DFT results

Calculations on fluorine substituting for oxygen complexed with niobium substituting for hafnium in monoclinic hafnium dioxide (charge -1, spin 1/2, on the O site with 3 Hf at a mean 2.08 Å, about C1 symmetry, nucleus: Hf with 7 O at 2.05 to 2.26 Å, 5.69 Å from the atom with the most spin) with hybrid DFT (HSE06) (remark: hardly checked against measurements for such a metal; this charge is never the stable one; the isotropic part lacks core polarization) yield a principal ¹⁷⁷Hf hyperfine value (smallest in size) of -5.91 MHz, a principal ¹⁷⁷Hf hyperfine value (middle in size) of -6.33 MHz and a principal ¹⁷⁷Hf hyperfine value (largest in size) of -6.62 MHz.